Computed values

Formula; Symmetry; System; Functional; Average distance from each atom to its closest neighbor [Å]; Average distance from the Zn site to its 12 nearest neighbors [Å]
Pd₅Zn₂Cu; I4/mmm; keeping the Pd₅Au₂Cu lattice; DFT-r2SCAN; 2.758; 2.780